Simulation summary

formula & symmetry & case & method & remark & result \\
\hline
an isolated pair of neutral V and Tc atoms & - & lowest electronic state found, head-on collision, by centre-of-mass energy & scalar-relativistic ωB97M-V & not checked against measurements & distance of closest approach at 1000 eV 0.588 Å; distance of closest approach at 3000 eV 0.406 Å \\
CH2CCHC* on Ru(10-15) & - & - & RPBE//rev-vdW-DF2 & the same calculation in rev-vdW-DF2 missed its lab check & ΔE_f [CH4(g)/H2(g) reference] 4.43 eV \\
the reaction W(CO)3* → W(CO)2* + CO* on Si-terminated tetragonal WSi2(112) & - & - & r²SCAN+rVV10//rev-vdW-DF2 & the same calculation in rev-vdW-DF2 missed its lab check & activation barrier relative to the adsorbed reactant 0.83 eV \\
4H-SiC & - & Fe-for-Si substitution, 4H polytype, charge -1, spin 5/2, on the hexagonal site of Si, about C3v symmetry, nucleus: Fe with 4 C at 2.00 to 2.01 Å, part of the defect and with the most spin & r²SCAN on HSE06 geometries & - & net spin within the atom's Voronoi cell 3.774 electrons \\
ZrCu4Ag & F-43m & r2SCAN lattice parameters and atomic positions & r²SCAN+SOC + Boltzmann transport with a constant mean free path & the same calculation in r2SCAN missed its lab check; the mean Hall coefficient's sign depends on the scattering that is assumed & ordinary Hall effect (OHE) coefficient at 295 K (weak field, negative for electrons) 0.739 ×10⁻¹⁰ m³/C \\
Pd2B & Pnnm & r2SCAN-optimized geometry with lattice parameters c < a < b & HSE & - & a-axis ρ₀λ figure of merit in the constant-mean-free-path approximation 13.3 ×10⁻¹⁶ Ω m²; b-axis ρ₀λ figure of merit in the constant-mean-free-path approximation 7.80 ×10⁻¹⁶ Ω m²; resistivity–mean free path product for transport along c, constant-λ approximation 24.0 ×10⁻¹⁶ Ω m²; resistivity × mean free path (constant MFP, based on direction-averaged conductivity) 12.3 ×10⁻¹⁶ Ω m² \\
amorphous InGaZnO4 of low density (5.53 g/cm³) & - & O atom (of a hydroxyl; neighbours Zn at 2.09 Å (which has 4 O), Ga at 2.11 Å (5 O), In at 2.15 Å (5 O); H at 0.993 Å; 0.99 Å from the defect) at interstitial H (charge +1; as a hydroxyl; nearest metals Zn at 2.5 Å, In at 2.6 Å, Zn at 2.6 Å, Ga at 2.7 Å and Zn at 2.9 Å), 1 eV broadening, energy scale calibrated to ZnO's measured peak & r²SCAN with half a core hole & not checked against measurements; a learned potential made the glass; the structure isn't a minimum in HSE06; includes a lasting rearrangement of the glass & O K-edge absorption cross section at the 1st of 3 peaks 0.72 Mb; O K-edge XANES peak height (absolute cross section, 2nd of 3 peaks) 1.36 Mb; O K-edge XAS peak height (absolute cross section, 3rd of 3 peaks) 0.88 Mb \\
wurtzite AlN co-doped with Ca (33.3% of cation sites) and Ta (16.7% of cation sites) & - & zero pressure, one Al24Ca16Ta8N48 SQS, single-domain state & LDA & the same calculation in r2SCAN+rVV10 missed its lab check; functionals disagree widely & d33,f of a substrate-clamped film along the c axis 30.08 pm/V \\
gas-phase ion-pair formation e⁻ + SnCl3(OtBu) → SnCl2(OtBu)⁺ + Cl⁻ + e⁻ & - & - & r²SCAN-D4//ωB97X-D3(BJ) & not checked against measurements & 0 K thermochemical threshold energy 7.97 eV \\
the gas-phase dissociative ionization e⁻ + ZrCl(OEt) → Zr(OEt)⁺ + Cl + 2 e⁻ & - & - & CCSD(T)//ωB97X-D3(BJ) & not checked against measurements; a ground state's spin is unsure & 0 K thermochemical threshold energy 11.04 eV \\
hydrogenated amorphous carbon with 36 atomic percent hydrogen (simulated as C96H54) & - & one HF molecule, at the bottleneck of one cell, 21-membered C ring, centered 1.37 Å from the nearest atom of the unperturbed glass, shortest contact H–H 1.56 Å & r²SCAN+rVV10 & the glass is a bond-switching model & jump length across the barrier 5.0 Å; greatest start-to-end displacement of an atom of the glass matrix in the activated hop 0.3 Å; ΔE‡ for that one hop from the shallower to the deeper site (coarser settings) 0.92 eV; single-hop migration barrier from the deeper site (coarser settings) 1.16 eV \\
bare wurtzite ZnO(10-10) & - & O atom (in MoO2; bonded to Mo, and to Zn of the surface; one of 2 alike) of the adsorbed product of the step MoO2Cl* → MoO2* + Cl* (earlier: MoO2Cl2 dissociates at its bond to Cl), coverage 0.75 per nm² & r²SCAN+rVV10 & the product may have lower forms & oxygen–molybdenum bond length 1.78 Å; O(adsorbate)-Zn(surface) bond distance 1.95 Å; height relative to the topmost heavy atom of the surface before adsorption 1.6 Å \\